First-principles data

1. titanium orthosilicate in Pmma, no. 51: revPBE (remark: doubtful) hole mass (harmonic mean over directions) 1.336 m_e
2. thallium indium disulfide in R-3m, no. 166: GLLB-SC hole mass (harmonic mean over directions) 0.339 m_e